DFT results

Crystal  System  Functional  Remark  Shortest Cu-N distance from the solute [Å]  Shortest Cu-Ir distance from the solute [Å]  Bader charge of the Cu solute [e]  Voronoi volume of the Cu solute [Å³]
Cu segregant at the N-terminated Ir(111)/WC-type TaN(0001) coincidence interface  most stable site, one solute atom per 1.02 nm², matched at 16:13 surface cells, rotated by 13.9°, TaN strained by 2.7% and 2.7%  r²SCAN  an idealized interface, with no sites tried inside the TaN  2.28  2.52  0.50  14.1